Simulation summary

RbCl2F in P4/mmm | r²SCAN+rVV10 (remark: doubtful) | hole mass (harmonic mean over directions) 2.245 m_e
Al4PAs2Sb in I-42m | SG4 | hole mass (harmonic mean over directions) 0.266 m_e
IrAsTe in Pca2_1 | TASK | hole mass (harmonic mean over directions) 0.323 m_e
Rb2TeO2F4 in C2/m | HISS (remark: doubtful) | hole mass (harmonic mean over directions) 5.167 m_e